Computed values

Calculations on Y_La-Zr_La in hexagonal La2O3 (space group P-3m1) (charge 0, spin 1/2, about Cs symmetry, nucleus: La with 7 O at 2.39 to 2.79 Å, 3.5 Å from the atom with the most spin, mean of 2 alike) with DD-PBE0 on HSE06 geometries (remark: this charge is never the stable one; the isotropic part lacks core polarization) yield a ¹³⁹La isotropic hyperfine coupling constant of -3.75 MHz and a lanthanum-139 axial hyperfine parameter b (with A∥ = a + 2b) of 3.91 MHz.